C transport along the coincidence interface of Cu(111) with Ti(0001), matched at 4:3 surface cells, rotated by 30°, Ti strained by -0.6% and -0.6% | PBEsol (remark: the same calculation in r2SCAN missed its lab check; an idealized interface; the defect probably lies lower away from the interface) | excess energy of C on an interstitial site over the most favorable C configuration there: 0.00 eV